Calculated properties

When a tantalum substitutional on germanium in stannite Cu$_{2}$HgGeS$_{4}$ (I$\bar{4}$2m, No. 121) (1 out of 4) is calculated with LDA (remark: doubtful), the total spin magnetic moment of the cell is 0.322 μB and the highest spin moment of any atom is 0.114 μB.
We ran r2SCAN on a neutral boron-site vacancy (3-fold site) in CaB$_{2}$S$_{4}$ (Cc, No. 9) (42 atoms/cell) and found that its total spin magnetic moment of the cell is 1 μB.
When a Sn$_{3}$Ge$_{2}$Si(010) slab (Cm, No. 8) (d$_{slab}$ = 8.6 Å, hydrogen termination) is calculated with r2SCAN, the centre-to-centre vertical distance between the film's highest and lowest atoms other than hydrogen is 6.503 angstrom and the smallest separation between two non-hydrogen atoms is 2.384 angstrom.
When CaPS$_{3}$ (R$\bar{3}$, No. 148) is calculated with HISS, the calculated E$_{gap}$ is 4.36 eV.
When ZnTiF$_{6}$ (R$\bar{3}$, No. 148) is calculated with PBEsol, the mean atomic volume is 13.7 Å3/atom.
We ran r2SCAN on a lanthanum substitutional on scandium in Sc$_{3}$Ir$_{2}$Ga$_{3}$ (P31m, No. 157) (1 out of 9) and found that its substitution energy is 0.23 eV.
When an Y$_{2}$SiS(001) slab (I4$_{1}$/amd, No. 141) (slab thickness = 11.3 Å) is calculated with r2SCAN, the avg. NN distance r$_{NN}$ is 2.812 angstrom, the z$_{max}$ − z$_{min}$ of the slab's atomic positions is 8.787 angstrom and the shortest interatomic distance d$_{min}$ is 2.743 angstrom.
When Fe$_{2}$Ir$_{3}$Zn (P4/mmm, No. 123) is calculated with PET-OMat-S (machine-learned potential), the E$_{f}$ is -0.08 eV atom⁻¹.
When a neutral silver antisite on the copper site in GdAgCu$_{4}$ (F$\bar{4}$3m, No. 216) (24 atoms/cell) is calculated with HSE12s, the mean density of states in a window of roughly ±0.4 eV centred on E$_{F}$ is 0.359 states/eV per atom, the spin polarisation of the electronic states near the Fermi level is -14.66 %, the total spin magnetic moment of the cell is 29.83 μB and the highest spin moment of any atom is 7.158 μB.
When a lithium substitutional on palladium in PdZn$_{7}$ (Fm$\bar{3}$m, No. 225) (1 out of 4) is calculated with optB88-vdW, the mean density of states in a window of roughly ±0.4 eV centred on E$_{F}$ is 0.290 states/eV per atom.
We ran r2SCAN on a neutral sodium-site vacancy (6-fold site) in Na$_{2}$CaP$_{2}$O$_{7}$ (P$\bar{1}$, No. 2) (relative to the pure elements, supercell of 48 atoms) (remark: doubtful: it includes the strain energy of another functional's geometry) and found that its formation energy E$_{f}$ is 5.47 eV.
We ran PBEsol on an iron substitutional on nickel in Rb$_{2}$Co$_{2}$NiS$_{4}$ (Fmmm, No. 69) (1 out of 4) and found that its substitution energy is 0.21 eV.
When the neutral fluorine self-interstitial in CsRbTeF$_{6}$ (P3, No. 143) (27 atoms/cell) is calculated with r2SCAN, the total spin magnetic moment of the cell is 1 μB and the highest spin moment of any atom is 0.189 μB.
We ran HSE06 on a (100) thin film of SrPdZnSn$_{2}$ (thickness ≈ 9 Å, indices referred to the ordered cell) (remark: doubtful) and found that its mean density of states in a window of roughly ±0.2 eV centred on E$_{F}$ is 0.421 states/eV per atom.
We ran r²SCAN+D3(BJ) on the neutral hydrogen self-interstitial in Ca$_{2}$AsH (Cmcm, No. 63) (32 atoms/cell) and found that its calculated widest DOS gap near the Fermi level E$_{F}$ is 1.688 eV and its calculated gap between the highest occupied and lowest unoccupied levels is 0.000 eV.
When a SrAu$_{2}$Ga(10$\bar{1}$0) slab (P6$_{3}$/mmc, No. 194) (slab thickness = 11.7 Å) is calculated with MS-PBEl, the vacuum work function is 3.29 eV.